First-principles data

| formula | symmetry | theory | result |
|---|---|---|---|
| AuAgY$_{2}$Se$_{4}$ | No. 187 | r2SCAN+rVV10 | ⟨q$_{Bader}$⟩(Ag) 0.31 e; ⟨q$_{Bader}$⟩(Y) 1.98 e; ⟨q$_{Bader}$⟩(Au) 0.07 e; ⟨q$_{Bader}$⟩(Se) -1.09 e |
| Sn$_{3}$Au$_{4}$AgCa$_{2}$ | No. 115 | r2SCAN meta-GGA | ⟨q$_{Bader}$⟩(Ca) 1.48 e; ⟨q$_{Bader}$⟩(Ag) -0.06 e; ⟨q$_{Bader}$⟩(Au) -0.96 e; ⟨q$_{Bader}$⟩(Sn) 0.32 e |
| Ba2Mg12Au7 | P-6 | r2SCAN meta-GGA | ⟨q$_{Bader}$⟩(Ba) 1.21 e; ⟨q$_{Bader}$⟩(Mg) 1.47 e; ⟨q$_{Bader}$⟩(Au) -2.86 e |
| Mg$_{3}$Ba$_{4}$ | No. 166 | r2SCAN meta-GGA | ⟨q$_{Bader}$⟩(Ba) 0.86 e; ⟨q$_{Bader}$⟩(Mg) -1.15 e |
| AuBi$_{3}$O$_{6}$ | No. 10 | r2SCAN meta-GGA | ⟨q$_{Bader}$⟩(Bi) 1.95 e; ⟨q$_{Bader}$⟩(Au) 1.10 e; ⟨q$_{Bader}$⟩(O) -1.16 e |
| BaSO$_{3}$ | No. 11 | r2SCAN meta-GGA | ⟨q$_{Bader}$⟩(Ba) 1.68 e; ⟨q$_{Bader}$⟩(S) 2.58 e; ⟨q$_{Bader}$⟩(O) -1.42 e |
| Li2In2GeS6 | Cc | r2SCAN meta-GGA | ⟨q$_{Bader}$⟩(Li) 0.90 e; ⟨q$_{Bader}$⟩(In) 1.36 e; ⟨q$_{Bader}$⟩(Ge) 1.45 e; ⟨q$_{Bader}$⟩(S) -1.00 e |
| Ga$_{2}$InCa$_{8}$ | No. 71 | r2SCAN meta-GGA | ⟨q$_{Bader}$⟩(Ca) 1.16 e; ⟨q$_{Bader}$⟩(In) -3.09 e; ⟨q$_{Bader}$⟩(Ga) -3.11 e |
| Na$_{3}$SbTe$_{3}$ | No. 198 | r2SCAN+rVV10 | ⟨q$_{Bader}$⟩(Na) 0.85 e; ⟨q$_{Bader}$⟩(Sb) 0.50 e; ⟨q$_{Bader}$⟩(Te) -1.01 e |
| Ni$_{19}$Gd$_{3}$B$_{10}$ | No. 12 | r2SCAN meta-GGA | ⟨q$_{Bader}$⟩(Gd) 1.59 e; ⟨q$_{Bader}$⟩(Ni) -0.08 e; ⟨q$_{Bader}$⟩(B) -0.33 e |
| ordered Mg$_{0.5}$Zn$_{0.5}$WN$_{2}$ | No. 164 | r2SCAN meta-GGA | ⟨q$_{Bader}$⟩(Mg) 1.71 e; ⟨q$_{Bader}$⟩(Zn) 1.20 e; ⟨q$_{Bader}$⟩(W) 1.82 e; ⟨q$_{Bader}$⟩(N) -1.64 e |
| Na3MgIn3I8 | R-3m | r2SCAN+rVV10 | ⟨q$_{Bader}$⟩(Na) 0.86 e; ⟨q$_{Bader}$⟩(Mg) 1.68 e; ⟨q$_{Bader}$⟩(In) 0.64 e; ⟨q$_{Bader}$⟩(I) -0.78 e |